Simulation summary

wurtz-stannite Ag2CdSiS4, thallium substituting for cadmium, 1/4 substitution
functional: r²SCAN
net spin moment of the cell: 1 μB
largest spin moment on one atom: 0.182 μB

hexagonal As1 La1 Pt1 (space group P63/mmc), neutral lanthanum-site vacancy (site 1 of 2), 36 atoms per supercell, pure elements as reference
functional: PBEsol
formation energy: 4.8 eV